Simulation summary

Task: estimate the G0W0 from HSE06 (with r²SCAN's spin-orbit coupling added) result for Cd3SiO5 (space group P4/nmm) (start: HSE06).
Answer: lowest direct QP gap from one-shot GW on HSE06 with spin-orbit interaction included 3.33 eV and difference between the lowest direct and fundamental band gaps (E_dir − Eg) from G₀W₀ on top of HSE06, including SOC 0.00 eV

Q: What does G0W0 from HSE06 (with r²SCAN's spin-orbit coupling added) give for CsVF6 (space group R-3) (start: HSE06)?
A: The lowest direct QP gap from one-shot GW on HSE06 with spin-orbit interaction included is 7.22 eV and the difference between the lowest direct and fundamental band gaps (E_dir − Eg) from G₀W₀ on top of HSE06, including SOC is 0.03 eV.